Formula & Symmetry & Functional & Result \\
\hline
double perovskite OsScCa$_2$O$_6$ & - & r2SCAN & per-axis rms displacement of Ca atoms from equilibrium at 0 K 0.048 angstrom; per-axis rms displacement of Sc atoms from equilibrium at 0 K 0.039 angstrom; per-axis rms displacement of Os atoms from equilibrium at 0 K 0.025 angstrom; per-axis rms displacement of O atoms from equilibrium at 0 K 0.056 angstrom \\
orthorhombic RuTmSi & Pnma & r2SCAN & per-axis rms displacement of Tm atoms from equilibrium at 0 K 0.032 angstrom; per-axis rms displacement of Ru atoms from equilibrium at 0 K 0.034 angstrom; per-axis rms displacement of Si atoms from equilibrium at 0 K 0.047 angstrom \\
betaII-MnLi$_2$SiO$_4$ & - & r2SCAN+U & per-axis rms displacement of Li atoms from equilibrium at 0 K 0.078 angstrom; per-axis rms displacement of Mn atoms from equilibrium at 0 K 0.046 angstrom; per-axis rms displacement of Si atoms from equilibrium at 0 K 0.042 angstrom; per-axis rms displacement of O atoms from equilibrium at 0 K 0.056 angstrom \\
monoclinic Sr$_2$SiTe$_2$S$_2$ & P2$_1$/m & r2SCAN+rVV10 & per-axis rms displacement of Sr atoms from equilibrium at 0 K 0.048 angstrom; per-axis rms displacement of Si atoms from equilibrium at 0 K 0.050 angstrom; per-axis rms displacement of Te atoms from equilibrium at 0 K 0.044 angstrom; per-axis rms displacement of S atoms from equilibrium at 0 K 0.054 angstrom \\
Ba3HfSn2O9 & P-3m1 & r2SCAN & per-axis rms displacement of Ba atoms from equilibrium at 0 K 0.035 angstrom; per-axis rms displacement of Hf atoms from equilibrium at 0 K 0.026 angstrom; per-axis rms displacement of Sn atoms from equilibrium at 0 K 0.028 angstrom; per-axis rms displacement of O atoms from equilibrium at 0 K 0.060 angstrom \\
orthorhombic OsTe$_2$ & Pnnm & r2SCAN & per-axis rms displacement of Os atoms from equilibrium at 0 K 0.026 angstrom; per-axis rms displacement of Te atoms from equilibrium at 0 K 0.030 angstrom \\
hexagonal BN & - & r2SCAN+rVV10 & per-axis rms displacement of B atoms from equilibrium at 0 K 0.052 angstrom; per-axis rms displacement of N atoms from equilibrium at 0 K 0.052 angstrom \\
CaBiGaB2O7 & Cmm2 & r2SCAN & per-axis rms displacement of Ca atoms from equilibrium at 0 K 0.047 angstrom; per-axis rms displacement of Bi atoms from equilibrium at 0 K 0.032 angstrom; per-axis rms displacement of Ga atoms from equilibrium at 0 K 0.035 angstrom; per-axis rms displacement of B atoms from equilibrium at 0 K 0.051 angstrom; per-axis rms displacement of O atoms from equilibrium at 0 K 0.055 angstrom \\
trigonal GaInSeS & P$\bar{3}$m1 & r2SCAN+rVV10 & per-axis rms displacement of In atoms from equilibrium at 0 K 0.043 angstrom; per-axis rms displacement of Ga atoms from equilibrium at 0 K 0.046 angstrom; per-axis rms displacement of Se atoms from equilibrium at 0 K 0.045 angstrom; per-axis rms displacement of S atoms from equilibrium at 0 K 0.054 angstrom \\
cubic Ca$_6$GeO$_8$ & Fm$\bar{3}$m & r2SCAN & per-axis rms displacement of Ca atoms from equilibrium at 0 K 0.045 angstrom; per-axis rms displacement of Ge atoms from equilibrium at 0 K 0.034 angstrom; per-axis rms displacement of O atoms from equilibrium at 0 K 0.055 angstrom \\
trigonal Mn$_2$CaAs$_2$ & P$\bar{3}$m1 & r2SCAN & per-axis rms displacement of Ca atoms from equilibrium at 0 K 0.052 angstrom; per-axis rms displacement of Mn atoms from equilibrium at 0 K 0.047 angstrom; per-axis rms displacement of As atoms from equilibrium at 0 K 0.041 angstrom \\
orthorhombic Ag$_2$GeTe$_3$ & Cmc2$_1$ & r2SCAN+rVV10 & per-axis rms displacement of Ag atoms from equilibrium at 0 K 0.056 angstrom; per-axis rms displacement of Ge atoms from equilibrium at 0 K 0.045 angstrom; per-axis rms displacement of Te atoms from equilibrium at 0 K 0.045 angstrom \\